crystal, space group, system, theory, remark, "activation barrier for capture of a hole at charge +2, Marcus model [eV]"
bixbyite In2O3, Ia-3, "N on O's site next to a vacancy of O, net spin 0 μB at charge +3 and 1 μB at charge +2, in a metastable form at charge +2", DD-r2SCAN, "one charge is never the lowest (negative U); the pair isn't bound at some charges; the host also self-traps holes; from an extrapolated curve; such barriers missed their lab check, and real ones can be far lower", 2.10